Computed values

[HSE06] NbCrN (niobium chromium nitride) [#129]: lowest q = 0 optical phonon frequency ν_opt (minus sign if imaginary) = 146.8 cm^-1